Simulation summary

We ran PBEsol on HSE06 geometries on In on Si's site next to interstitial Cr in diamond cubic Si (Fd-3m) (charge +1, spin 2, about Cs symmetry, nucleus: In with 4 Si at 2.45 to 2.68 Å and 1 Cr at 2.61 Å, part of the defect, 2.61 Å from the atom with the most spin) (remark: rough, as it's sensitive to the k-mesh; the isotropic part lacks core polarization) and found that its isotropic part of the ¹¹⁵In hyperfine interaction is 2.23 MHz and its ¹¹⁵In dipolar hyperfine coupling T (A∥ = A_iso + 2T) is -7.72 MHz. When In on Hf's site next to interstitial Li in monoclinic HfO2 (P21/c) (charge +1, spin 1/2, about C1 symmetry, nucleus: In with 7 O at 2.11 to 2.46 Å and 1 Li at 2.36 Å, part of the defect, 4.44 Å from the atom with the most spin) is calculated with PBEsol on HSE06 geometries (remark: the isotropic part lacks core polarization), the isotropic part of the ¹¹⁵In hyperfine interaction is -79.6 MHz and the ¹¹⁵In dipolar hyperfine coupling T (A∥ = A_iso + 2T) is 5.62 MHz. When F on O's site next to Zn on In's site in bixbyite In2O3 (Ia-3) (charge +1, spin 1/2, on the In site with 6 O at a mean 2.19 Å, about C1 symmetry, nucleus: In with 6 O at 2.12 to 2.38 Å, 2.38 Å from the atom with the most spin) is calculated with hybrid DFT (HSE06) (remark: the isotropic part lacks core polarization), the isotropic part of the ¹¹⁵In hyperfine interaction is -162 MHz and the ¹¹⁵In dipolar hyperfine coupling T (A∥ = A_iso + 2T) is 1.98 MHz. When a vacancy–Sn defect pair (V_P–Sn_In) in ZB indium phosphide (charge +1, spin 1/2, about Cs symmetry, nucleus: In with 3 P at 2.55 to 2.58 Å, with the most spin, mean of 2 alike) is calculated with DD-PBE0 on HSE06 geometries (remark: this charge is never the stable one; the isotropic part lacks core polarization), the isotropic part of the ¹¹⁵In hyperfine interaction is 793 MHz and the ¹¹⁵In dipolar hyperfine coupling T (A∥ = A_iso + 2T) is 46.3 MHz. We ran r2SCAN on HSE06 geometries on B on Ga's site next to In on Ga's site in wurtzite GaN (P63mc) (charge +1, spin 1/2, about C1 symmetry, nucleus: In with 4 N at 2.09 to 2.16 Å, part of the defect, 3.83 Å from the atom with the most spin) (remark: the isotropic part lacks core polarization) and found that its isotropic part of the ¹¹⁵In hyperfine interaction is -3.92 MHz and its ¹¹⁵In dipolar hyperfine coupling T (A∥ = A_iso + 2T) is 0.31 MHz. We ran r2SCAN on HSE06 geometries on a W–Li defect pair (W_In–Li_Zn) in InGaZnO₄ (IGZO) (P2/m) (Ga and Zn ordered in rows, charge +1, spin 1/2, on the In site with 6 O at a mean 2.19 Å, about C1 symmetry, nucleus: In with 6 O at 2.13 to 2.29 Å, 3.34 Å from the atom with the most spin) (remark: sensitive to the k-mesh; the isotropic part lacks core polarization) and found that its isotropic part of the ¹¹⁵In hyperfine interaction is 521 MHz and its ¹¹⁵In dipolar hyperfine coupling T (A∥ = A_iso + 2T) is 5.68 MHz. We ran PBEsol on HSE06 geometries on an In–Cu defect pair (In_Zn–Cu_Zn) in wurtzite zinc oxide (charge +1, spin 1/2, about C1 symmetry, nucleus: In with 4 O at 2.03 to 2.06 Å, part of the defect, 3.39 Å from the atom with the most spin) (remark: rough, as it's sensitive to the k-mesh; the isotropic part lacks core polarization) and found that its isotropic part of the ¹¹⁵In hyperfine interaction is -18.0 MHz and its ¹¹⁵In dipolar hyperfine coupling T (A∥ = A_iso + 2T) is 0.37 MHz. When an In–Fe defect pair (In_Ga–Fe_Ga) in beta-gallium(III) oxide (charge +1, spin 2, on the Ga site with 6 O at a mean 2.00 Å and the Ga site with 6 O at a mean 2.00 Å, about C1 symmetry, nucleus: In with 6 O at 2.06 to 2.21 Å, part of the defect, 3.12 Å from the atom with the most spin) is calculated with PBEsol on HSE06 geometries (remark: the ground state is unsure; the isotropic part lacks core polarization), the isotropic part of the ¹¹⁵In hyperfine interaction is 19.9 MHz and the ¹¹⁵In dipolar hyperfine coupling T (A∥ = A_iso + 2T) is 1.40 MHz.